Simulation summary

Tl4SiC4 (P63mc) by LAK -> density of states within about 0.4 eV of the Fermi level 0.167 states/eV per atom
trigonal NbV₇C₈ (No. 156) by PET-OMat-S (machine-learned potential) -> lowest optical phonon at the zone centre (negative if imaginary) 69.01 cm⁻¹
tetragonal V₂RhCo (No. 123) by DFT (PBEsol) (remark: without LO-TO splitting) -> top optical phonon 285 cm⁻¹
W4CoAl3 (Cm) by hybrid DFT (HSE06) -> calculated band gap 0.00 eV